harmonic transition-state theory on optB88-vdW//rev-vdW-DF2 gives the reaction Ru(C2H5)Cp(CO)2* → RuCp(CO)2* + C2H5* on Ru(0001) precovered with 3.1 C2H5 per nm² (1.59 nm² cell) (remark: the same calculation in rev-vdW-DF2 missed its lab check on clean surfaces' barriers; the barrier may be too high, as the path starts above the reactants' lowest state; may be too fast, as any rise to the separated fragments isn't counted) a base-10 logarithm of the forward reaction rate constant in s⁻¹ at 200 °C of 6.6, a base-10 logarithm of the forward reaction rate constant in s⁻¹ at 300 °C of 7.8, a base-10 logarithm of the forward reaction rate constant in s⁻¹ at 400 °C of 8.6 and a log10 of the reactive sticking coefficient at 300 °C, neglecting site blocking by the layer of 0.0.

rev-vdW-DF2 gives CH2C(O)CHC(CH2)O adsorbed on Pt(111) a d(C_ads–Pt_surf), shortest of 2.12 angstrom, a d(O_ads–Pt_surf), shortest of 2.16 angstrom, a length of the longest C-C bond within the adsorbed species of 1.48 angstrom and a max. C-O bond length (adsorbate) of 1.30 angstrom.

HSE06 predicts that H on S's site in free-standing monolayer 2H-MoS2 (remark: such sites, shapes and spins missed their lab check) has a spin magnetic moment per supercell, charge state +1 of 0.0 μ_B, a distance from H to the nearest Mo atom, charge state q = +1 of 2.04 angstrom, a Bader charge of the H atom in charge state +1 of -0.41 e, a spin magnetic moment per supercell, charge state 0 of 1 μ_B, a distance from H to the nearest Mo atom, charge state q = 0 of 1.93 angstrom and a Bader charge of the H atom in charge state 0 of -0.39 e.

rev-vdW-DF2 predicts that the band of the antisymmetric Si-O stretch of O bonded to two Si (one mode per cell) at the reacting site before the step O-H* + O-SiCl3* → (O)2SiCl2* + HCl (earlier: SiCl4 binds at O-H and loses Cl as HCl) on a-SiO2 surface at a coverage of 4.1 OH/nm² (slab model with a cell area of 1.5 nm²) (remark: one small patch, and a learned potential made the glass) has a mean length of the bonds involved in the stretch of 1.639 angstrom.